The band of the C-C stretch of CH bonded to two C and Ru (mixed with the bend of CH bonded to two C and Ru; the higher in wavenumber of 2 such; 2 modes per cell) at the reacting site before the step O-Ru(C5H5)* + HCOOH → O-Ru(O2CH)* + CpH (earlier: RuCp2 binds at O-H and loses Cp as CpH) on hydroxylated α-cristobalite SiO2(101) (single silanols, 4.9 OH/nm²) (1.6 nm² supercell) was studied in rev-vdW-DF2 (remark: not checked against measurements), where its IR intensity per cell from the dynamic dipole normal to the surface equals 0.6 km/mol. The band of the bend of OH bonded to two Hf (the highest in wavenumber of 3 such; one mode per cell) at the reacting site after the step O-H* + HfCl4 → O-HfCl3* + HCl on hydroxylated monoclinic HfO2(-111) with terminal and bridging OH densities of 2.3 and 2.3 nm⁻² respectively (1.3 nm² supercell) was studied in r²SCAN+rVV10 (remark: not checked against measurements; the product may have lower forms), where its IR intensity per cell from the dynamic dipole normal to the surface equals 0.9 km/mol. The band of the Si-Cl stretch of Cl bonded to Si (mixed with the motion of the slab's own bonds; one mode per cell) at the reacting site before the step Cl* + H* → HCl(g) (at an adatom and the nearest rest atom (Si-Cl and Ge-H)) on otherwise clean Si(111)-2×2 with adatoms (1.5 nm² supercell) was studied in r²SCAN+rVV10 (remark: not checked against measurements), where its IR intensity per cell from the dynamic dipole normal to the surface equals 84 km/mol. Within r²SCAN+rVV10, the band of the rock of NH2 bonded to Si (the higher in wavenumber of 2 such; one mode per cell) at the reacting site after the step N-H* + Hf(NMe2)4 → N-Hf(NMe2)3* + HNMe2 on β-Si3N4(10-10) surface terminated with 4.5 NH2 and 4.5 NH per nm² (1.3 nm² supercell) (remark: not checked against measurements; the product may have lower forms) is found to have an IR intensity per cell from the dynamic dipole normal to the surface of 0.1 km/mol.